Computed values

formula	symmetry	case	theory	remark	result
HfTiCSi	Pmc21	(010) surface, 4.8 Å film	DFT (r2SCAN)	doubtful: it includes the strain energy of another functional's geometry	surface energy 2.14 J/m²
ZrOsP	#157	-	DFT (PBEsol)	doubtful: the average over energy may be far from the value at the Fermi level itself, and can even change the other way	density of states within about 0.4 eV of the Fermi level 0.470 states/eV per atom
CsTl3Pb4Br12	#6	-	DFT (PBE)	-	calculated band gap 2.69 eV
HfMoN2	P-6m2	(11-20) surface, 4.4 Å film	revPBE	-	density of states within about 0.2 eV of the Fermi level 0.670 states/eV per atom
Al2PAs	R3m	-	HSE06+D3(BJ)	-	calculated smallest direct gap 2.914 eV
Ti3VSi2C2	#156	neutral titanium-site vacancy (site 2 of 3), 32-atom host supercell, chemical potentials taken from the elemental phases	r2SCAN+D3(BJ)-ATM	doubtful	formation energy 5.17 eV
LiO4I	#88	nanosheet, 4-layer stack	PBEsol+D3(BJ)	-	ionization energy 8.40 eV
SnGeO4	Pnc2	neutral Ge-on-Sn antisite, 24-atom cell, from the pure elements	DFT (PBE)	-	formation energy 0.00 eV